First-principles data

| crystal | symmetry | case | theory | remark | result |
|---|---|---|---|---|---|
| Pd3P2S8 | P-3m1 | - | PBE+D3(BJ) | - | hole effective mass (harmonic mean over directions) 1.227 m0 |
| CdZn5O6 | P3m1 | Mg_Zn defect (site 3 of 5), doped with 5% magnesium | DFT-LDA | - | lattice parameter along the a axis 3.224 Å; length of lattice vector c 15.91 Å; average nearest-neighbor distance at the 4-coordinate dopant site 1.954 Å; change in cell volume per atom 0.050 % |
| (11-20) Si5C surface | P3m1 | 3.6 Å thick film | PET-OMAD-S (machine-learned potential) | doubtful | specific surface energy 0.84 J/m² |
| TaC | - | (001) slab, ~11 Å thick, outermost Ta replaced by Zr | DFT (PBE) | - | DOS near E_F (about ±0.2 eV) 0.335 states/eV per atom |